Within DFT (r2SCAN), ordered LiTa₀.₅Nb₀.₅O₃ (R3, #146) (remark: doubtful: it includes the strain energy of another functional's geometry) is found to have an energy of mixing from LiTaO3 and LiNbO3 in the R3c structure of 3.077 meV/atom.